DFT results

ScInSSe (R3m) by DFT-PBEsol -> VRH shear modulus G 24.71 GPa, E_VRH 62.61 GPa, elastic constant C11 80.71 GPa, elastic constant C12 23.87 GPa, elastic constant C13 24.87 GPa, elastic constant C33 95.24 GPa